Formula, Space group, System, Functional, Result, measured
ZrO₂, P4₂/nmc, uniaxial strain ε = +3.6% along [110], HSE06, calculated electronic band gap 5.34 eV, "unstrained ZrO2 (tetragonal, P42/nmc): band gap = 5.8 eV"
Hf₃Ti₃N₄, R32, -, PBEsol, cell volume per atom 12.3 Å³ per atom, -